Simulation summary

## Ba16Y7CuMo8O48 (I4mm, tetragonal)
r2SCAN+U results
volumetric mass density: 6.20 g/cc
signed distance to the hull of all other phases (positive above): 9 meV atom⁻¹

## Pd2GaSi (P2_1, monoclinic), (102) facet
r2SCAN results
work function Φ: 4.7 eV

## BaCaSn2 (Pmn21)
r2SCAN results
bulk modulus: 35 GPa

## Si2O3Cl2 (R-3, rhombohedral)
r2SCAN+rVV10 results
theoretical electronic band gap: 6.3 eV

## CoScO3 perovskite
r2SCAN results
elastic shear modulus: 118 GPa
E-modulus: 303 GPa

## Ca6MnO8 (Fm-3m)
HSE06 results
theoretical electronic band gap: 3.9 eV

## AuWSbO6 (C2, monoclinic)
r2SCAN+U results
volume per atom: 15 Å³/atom

## AcO (R3m, rhombohedral)
r2SCAN+rVV10 results
max. atomic moment: 0.15 Bohr magnetons
magnetization: 0.00 T
magnitude of the spin polarization at the Fermi level: 11 %